ScCoTe (space group No. 216) | PBEsol | theoretical energy band gap: 0.89 eV
CuInSe₂ (copper indium diselenide) (space group No. 31) | PBE | ΔH_f: -0.39 eV per atom [experimental value: CuInSe2 (I-42d): formation enthalpy -200 kJ/mol]
Zr3HfSe8 (space group Pmm2) | PBE+D3(BJ) | theoretical energy band gap: 0.67 eV
MoN (molybdenum mononitride) (space group No. 194), C substitutional on N, 1 of 16 replaced | SevenNet-0 (machine-learned potential) | energy of substitution: 0.40 eV